DFT results

RuNiCu (P3m1) by DFT (PBE) => density 9.945 g/cm³, nearest-neighbor distance averaged over all atoms 2.537 angstrom, lattice parameter a 2.612 angstrom, length of lattice vector c 6.311 angstrom, ⟨dNN⟩ (Ru site, 12-fold coordination) 2.610 angstrom
Ru7Cu (P4/mmm, #123) by DFT-LDA => density 12.09 g/cm³, nearest-neighbor distance averaged over all atoms 2.564 angstrom, lattice parameter a 4.370 angstrom, length of lattice vector c 5.545 angstrom, ⟨dNN⟩ (Cu site, 10-fold coordination) 2.586 angstrom